Computed values

| Compound | Case | Method | Remark | Stable charge across the gap of Si0.75Ge0.25 [e] |
|---|---|---|---|---|
| Si dangling bond (backed by three O) with Sb in place of the Si near the interface of SiO2 on Si0.75Ge0.25(001) strained to Si | distance from interface 2 into the amorphous SiO2: 3.6 Å | DFT-HSE06 | one site in one model; shallow levels aren't counted | 0.00 |